Computed values

formula & system & functional & remark & result \\
\hline
SiHF$_{2}$(ads) → SiHF(ads) + F(ads) on CoSi$_{2}$(110) with mixed Co/Si termination & - & optB88-vdW//rev-vdW-DF2 & the same calculation in rev-vdW-DF2 missed its lab check & activation barrier relative to the adsorbed reactant 0.62 eV \\
CH$_{2}$OH* → CHOH* + H* elementary reaction on Si-terminated ZrSi$_{2}$ ((021) facet, axes c < a < b) & - & r2SCAN+rVV10//rev-vdW-DF2 & the same calculation in rev-vdW-DF2 missed its lab check & activation barrier relative to the adsorbed reactant 1.30 eV \\
surface step Al(C$_{2}$H$_{5}$)$_{3}$(ads) → Al(C$_{2}$H$_{5}$)$_{2}$(ads) + C$_{2}$H$_{5}$(ads) on Al-terminated θ-CuAl$_{2}$(001) with a preadsorbed hfac coverage of 1.1 nm⁻² & 1.83 nm² cell, hfac: hexafluoroacetylacetonate & r2SCAN+rVV10//rev-vdW-DF2 & the same calculation in rev-vdW-DF2 missed its lab check on clean surfaces' barriers; the surface itself rearranges & activation barrier relative to the adsorbed reactant 0.29 eV; TS energy vs. gas-phase reactant -1.13 eV \\
surface step Hf(N(CH$_{3}$)$_{2}$)2(NH$_{3}$)* → Hf(N(CH$_{3}$)$_{2}$)2* + NH$_{3}$*, HfN(100), Hf/N termination & - & rev-vdW-DF2 & this method missed its lab check; only an estimate, as no saddle converged & activation barrier relative to the adsorbed reactant 0.88 eV \\
the reaction SiH3N(CH3)2* → N(CH3)2* + SiH3* on Co/Si-terminated CoSi(100) precovered with 1.3 iPr-amd per nm² & 1.56 nm² cell, iPr-amd: N,N'-diisopropylacetamidinate & RPBE//rev-vdW-DF2 & it may split as it lands; the program warned about an electronic state; only an estimate, as no saddle converged; the reactant is unbound in this method, so this means little & activation barrier relative to the adsorbed reactant 1.06 eV \\
dissociation of adsorbed Si$_{2}$H$_{6}$ into 2 adsorbed SiH$_{3}$ on Mo(110) at a Cp precoverage of 2.3 nm⁻² & simulation cell of 1.75 nm² in the surface plane & rev-vdW-DF2 & this method missed its lab check on clean surfaces' barriers; an adsorbed state may be short-lived; it may split as it lands; the path may rise further; only an estimate, as no saddle converged; the top lies below the separated reactants or products & activation barrier relative to the adsorbed reactant -0.02 eV \\
the reaction Ir(MeCp)(cod)* → Ir(cyclo[CCH2CH2CHCHCH2CH2CH])(MeCp)* + H* on Ir(100) & cod: 1,5-cyclooctadiene & optB88-vdW//rev-vdW-DF2 & the same calculation in rev-vdW-DF2 missed its lab check & activation barrier relative to the adsorbed reactant 0.67 eV; TS energy vs. gas-phase reactant -1.05 eV \\
CuO(cod)* → CuO* + cod* step on the (111) facet of Cu & cod: 1,5-cyclooctadiene & optB88-vdW//rev-vdW-DF2 & the same calculation in rev-vdW-DF2 missed its lab check; the saddle has no imaginary mode on a rigid slab & activation barrier relative to the adsorbed reactant 1.05 eV \\
the reaction AlH3(N(CH3)3)* → AlH2(N(CH3)3)* + H* on Al-terminated Al3Ti(110) precovered with 17.1 Al per nm² & 1.4 nm² cell & r2SCAN+rVV10//rev-vdW-DF2 & the same calculation in rev-vdW-DF2 missed its lab check on clean surfaces' barriers; the saddle has no imaginary mode on a rigid slab & activation barrier relative to the adsorbed reactant 0.32 eV; TS energy vs. gas-phase reactant -0.82 eV; ΔE$_{TS}$ relative to the clean surface (gas-phase reference for both) 0.79 eV \\
loss of one H atom from adsorbed CH$_{3}$COH to the Pt(111) surface, leaving CH$_{3}$CO* and H* & - & rev-vdW-DF2 & this method missed its lab check & activation barrier relative to the adsorbed reactant 0.22 eV \\
SiICH$_{3}$* → CH$_{3}$* + SiI* on the Si-terminated C49-TiSi$_{2}$(021) surface (a < c < b) & - & RPBE//rev-vdW-DF2 & - & activation barrier relative to the adsorbed reactant 1.34 eV \\
Rh(acac)(CO)$_{2}$* → Rh(acac)(CO)* + CO* on Rh(111) with 15.9 Zn per nm² preadsorbed & 1.57 nm² cell, acac: acetylacetonate & optB88-vdW//rev-vdW-DF2 & the same calculation in rev-vdW-DF2 missed its lab check on clean surfaces' barriers & activation barrier relative to the adsorbed reactant 0.79 eV; TS energy vs. gas-phase reactant -0.28 eV \\
dissociation step *CH$_{3}$N(C)CHCNC → *CH$_{3}$N(C)CHC + *CN on the (0001) facet of Co & - & r2SCAN+rVV10//rev-vdW-DF2 & the same calculation in rev-vdW-DF2 missed its lab check & activation barrier relative to the adsorbed reactant 0.49 eV \\
the reaction AlH3(N(CH3)3)* → AlH3* + N(CH3)3* on Al-terminated Al3Ta(110) precovered with 15.1 F per nm² & 1.4 nm² cell & rev-vdW-DF2 & this method missed its lab check on clean surfaces' barriers; the surface itself rearranges; the layer rearranges into a lower form than its reference; an adsorbed state may be short-lived; the layer has a lower arrangement that the search missed; counts from the reactant's rearranged layer; the top may be too high, as its layer is in a higher form than the reactant's; the search may have missed a lower arrangement of the layer; may include a further rebuilding of the surface; only an estimate, as no saddle converged & activation barrier relative to the adsorbed reactant 0.70 eV \\
the reaction Ni(acac)* → Ni(CH3C(O)CHC(CH2)O)* + H* on Al-terminated Ni2Al3(10-11) & acac: acetylacetonate & RPBE//rev-vdW-DF2 & the barrier may be too low, as DFT didn't follow the whole path & activation barrier relative to the adsorbed reactant 0.35 eV \\
the reaction SiH3CH3* → SiH2CH3* + H* on Si-terminated Mo3Si(110) precovered with 3.7 N(CH3)2 per nm² & 1.35 nm² cell & rev-vdW-DF2 & this method missed its lab check on clean surfaces' barriers; the layer rearranges into a higher form than its reference, and a lower one may exist; the search may have missed a lower arrangement of the layer & activation barrier relative to the adsorbed reactant 0.43 eV; reverse reaction barrier with respect to separately adsorbed products 0.42 eV; TS energy vs. gas-phase reactant -0.61 eV; ΔE$_{TS}$ relative to the clean surface (gas-phase reference for both) 0.51 eV \\
the reaction Ni(CH2CHCH2)2* → Ni(CH2CHCH2)(CH2CHCH)* + H* on Al/Ni-terminated NiAl(110) precovered with 22.4 Ni per nm² & 0.94 nm² cell & rev-vdW-DF2 & this method missed its lab check on clean surfaces' barriers; the surface itself rearranges; the layer rearranges into a higher form than its reference, and a lower one may exist; an adsorbed state may be short-lived & activation barrier relative to the adsorbed reactant 0.91 eV \\
the reaction Ti(N(CH3)2)2(NH3)(Cp)* → Ti(HN(CH3)2)(N(CH3)2)(NH2)(Cp)* on N/Ti-terminated TiN(100) & - & RPBE//rev-vdW-DF2 & only an estimate, as no saddle converged; further bonds break past the saddle & activation barrier relative to the adsorbed reactant 1.36 eV \\
the reaction Si2H6* → SiH3SiH2* + H* on Si-terminated tetragonal MoSi2(112) precovered with 4.0 PF3 per nm² & 1.24 nm² cell & r2SCAN+rVV10//rev-vdW-DF2 & the same calculation in rev-vdW-DF2 missed its lab check on clean surfaces' barriers; the surface itself rearranges; the layer rearranges into a lower form than its reference; an adsorbed state may be short-lived; the layer has a lower arrangement that the search missed; counts from the reactant's rearranged layer; the top may be too high, as its layer is in a higher form than the reactant's; the search may have missed a lower arrangement of the layer & activation barrier relative to the adsorbed reactant 0.45 eV \\
fragmentation of surface-bound Mo(NH3)(CO)6 into surface-bound Mo(CO)6 and NH3 on the (001) face of beta-Mo2N terminated by molybdenum and nitrogen & - & RPBE//rev-vdW-DF2 & only an estimate, as no saddle converged & activation barrier relative to the adsorbed reactant 0.39 eV \\
reaction CH* → C* + H* on Al/Cu-terminated η2-CuAl(001) (axes b < c < a) & - & r2SCAN+rVV10//rev-vdW-DF2 & the same calculation in rev-vdW-DF2 missed its lab check & activation barrier relative to the adsorbed reactant 2.23 eV \\
AlH$_{2}$(ads) → AlH(ads) + H(ads) on Al-terminated D023-ZrAl$_{3}$(110) & - & optB88-vdW//rev-vdW-DF2 & the same calculation in rev-vdW-DF2 missed its lab check & activation barrier relative to the adsorbed reactant 0.27 eV \\
SiHCl$_{3}$* → SiCl$_{3}$* + H* over Si-terminated NbSi$_{2}$(10-12) in the presence of 7.8 CH$_{3}$ per nm² & simulation cell of 1.53 nm² in the surface plane & rev-vdW-DF2 & this method missed its lab check on clean surfaces' barriers; the surface itself rearranges; the layer rearranges into a higher form than its reference, and a lower one may exist; may include a further rebuilding of the surface; the saddle is mainly another motion than the bond's breaking & activation barrier relative to the adsorbed reactant 1.11 eV; TS energy vs. gas-phase reactant 0.78 eV \\
SiH$_{3}$Cl(ads) → SiH$_{2}$Cl(ads) + H(ads) on TaSi$_{2}$(10-12) (Si termination, I precoverage 6.5 nm⁻²) & simulation cell of 1.53 nm² in the surface plane & RPBE//rev-vdW-DF2 & the surface itself rearranges; an adsorbed state may be short-lived; the barrier may be far too high, as the path may not begin at the reactant's lowest pose; the layer rearranges into a higher form than its reference, and a lower one may exist; the search may have missed a lower arrangement of the layer; getting through the layer probably has a higher barrier; the reactant is unbound in this method, so this means little & activation barrier relative to the adsorbed reactant 1.85 eV \\
reaction Ru(dmpd)2* → Ru(CH3C(CH2)CHC(CH2)CH2)(dmpd)* + H* on Ru(10-15) precovered with 11.8 H per nm² & 1.69 nm² cell, dmpd: 2,4-dimethylpentadienyl & optB88-vdW//rev-vdW-DF2 & the same calculation in rev-vdW-DF2 missed its lab check on clean surfaces' barriers; an adsorbed state may be short-lived & activation barrier relative to the adsorbed reactant 0.87 eV \\
Si$_{2}$H$_{6}$* → SiH$_{3}$SiH$_{2}$* + H* on Ni/Si-terminated NiSi(111) with 8.6 preadsorbed CO per nm² & simulation cell of 1.16 nm² in the surface plane & r2SCAN+rVV10//rev-vdW-DF2 & the same calculation in rev-vdW-DF2 missed its lab check on clean surfaces' barriers; the surface itself rearranges; the layer rearranges into a higher form than its reference, and a lower one may exist & activation barrier relative to the adsorbed reactant 1.27 eV; reverse reaction barrier with respect to separately adsorbed products 1.06 eV; TS energy vs. gas-phase reactant 0.92 eV \\
reaction C2H2* → 2 CH* on Ru/Si-terminated CsCl-type RuSi(110) precovered with 14.4 Si per nm² & simulation cell of 0.97 nm² in the surface plane & r2SCAN+rVV10//rev-vdW-DF2 & the same calculation in rev-vdW-DF2 missed its lab check on clean surfaces' barriers; the surface itself rearranges; an adsorbed state may be short-lived; the barrier may be too high, as the path starts above the reactants' lowest state & activation barrier relative to the adsorbed reactant 1.90 eV; reverse reaction barrier with respect to separately adsorbed products 2.87 eV \\
reaction SiH2Cl2* → SiH2Cl* + Cl* on Si-terminated IrSi(011) (axes b < a < c) precovered with 4.4 PF3 per nm² & simulation cell of 1.57 nm² in the surface plane & optB88-vdW//rev-vdW-DF2 & the same calculation in rev-vdW-DF2 missed its lab check on clean surfaces' barriers & activation barrier relative to the adsorbed reactant 1.10 eV; reverse reaction barrier with respect to separately adsorbed products 1.51 eV; TS energy vs. gas-phase reactant 0.63 eV \\
the reaction WOF4* → WF4* + O* on Si-terminated tetragonal WSi2(112) precovered with 18.5 W per nm² & 1.24 nm² cell & rev-vdW-DF2 & this method missed its lab check on clean surfaces' barriers; an adsorbed state may be short-lived; it may split as it lands; the barrier may be too high, as the path starts above the reactants' lowest state; the surface itself rearranges; the layer is metastable; further bonds break past the saddle & activation barrier relative to the adsorbed reactant 0.88 eV \\
the reaction Ta((CH3)3CN)(HN(CH3)2)(N(CH3)2)(NH2)* → Ta((CH3)3CN)(N(CH3)2)(NH2)* + HN(CH3)2* on N-terminated ε-TaN(10-11) & - & RPBE//rev-vdW-DF2 & - & activation barrier relative to the adsorbed reactant 0.41 eV \\
the reaction NiCp(NO)* → Ni(cyclo[CCHCHCHCH])(NO)* + H* on Si-terminated NiSi2(111) precovered with 2.6 N(CH3)2 per nm² & 1.15 nm² cell & optB88-vdW//rev-vdW-DF2 & the same calculation in rev-vdW-DF2 missed its lab check on clean surfaces' barriers; the barrier may be too low, as DFT didn't follow the whole path & activation barrier relative to the adsorbed reactant 1.47 eV; TS energy vs. gas-phase reactant 0.00 eV \\
the reaction Si3H8* → SiH3SiH2SiH2* + H* on Si-terminated PtSi(011) (axes b < a < c) precovered with 3.8 CH2CHCH2 per nm² & 1.58 nm² cell & optB88-vdW//rev-vdW-DF2 & the same calculation in rev-vdW-DF2 missed its lab check on clean surfaces' barriers; the saddle has no imaginary mode on a rigid slab & activation barrier relative to the adsorbed reactant 0.86 eV; reverse reaction barrier with respect to separately adsorbed products 1.59 eV; TS energy vs. gas-phase reactant 0.20 eV \\